DFT results

Ge1 Nb2 O6 [C2/c]; r2SCAN meta-GGA; volume per atom: 12.7 Å³/atom
Ge2SeTe [Pm]; rev-vdW-DF2; energy relative to the R3m ordering with 40% unlike pairs: 2.633 meV per atom
Mn1 O3 Pt1 [R-3]; DFT (PBEsol) (remark: doubtful); reciprocal of the direction-averaged inverse hole effective mass: 1.662 m_0
Cd2 Mg1 O4 Zn1 [Pmm2]; HSE06 hybrid DFT; computed minimum direct band gap: 0.161 eV